Computed values

CaHgO2 (R-3m, no. 166) by an optimally tuned hybrid (PBE-based, with a spin-orbit correction) → calculated lowest direct band gap minus fundamental band gap from the optimally tuned hybrid 0.45 eV
Hf3SiO8 (P-43m, no. 215) by an optimally tuned hybrid (PBE-based, with a spin-orbit correction) → calculated lowest direct band gap minus fundamental band gap from the optimally tuned hybrid 0.03 eV